Computed values

PET-OMAD-S (machine-learned potential) run on InGaP2 (#156) finished: atomic volume = 22.7 Å³ per atom
DFT-r2SCAN run on Cd3Pt4Li (#139) finished: wavenumber of the lowest-lying optical phonon at the Brillouin zone centre (negative if imaginary) = 66.03 1/cm
DFT-r2SCAN run on CuPt-type InAlP2, under 3 GPa pressure finished: atomic volume = 22.2 Å³ per atom
DFT-PBEsol run on SrCa3Mg2Se6 (#5) finished: compression modulus = 53 GPa